Task: estimate the HISS result for an O vacancy with added H near the interface of amorphous La2O3 on amorphous SiO2 (0.3 Å into the amorphous SiO2 from interface 1) (remark: one site in one model; a metastable level in HSE06; includes a wider rearrangement of the stack; its depth differs with its charge; the same calculation in HSE06 missed its lab check).
Answer: trap energy ET − EV for the 0/-1 transition, with respect to the a-La2O3 valence band 4.07 eV